Computed values

We ran LAK on r²SCAN geometries on a Zn atom (bonded to 4 O; 3.49 Å from the defect) at an O vacancy (charge 0; the missing O was bonded to 2 In, 1 Ga and 1 Zn; nearest metals Zn at 1.8 Å, Ga at 1.9 Å, In at 2.6 Å, In at 2.6 Å and Ga at 3.3 Å) in amorphous InGaZnO4 of low density (4.75 g/cm³) (remark: such values missed their lab check; a learned potential made the glass) and found that its nuclear quadrupole coupling constant C_Q of ⁶⁷Zn is 29.7 MHz.